Simulation summary

Cs2Al2Si3S10 (Fdd2) by r²SCAN+rVV10 => energy above the hull (EAH) 18 meV/atom, cohesive energy Ec 4.36 eV per atom, ρ_calc 2.66 g/cm^3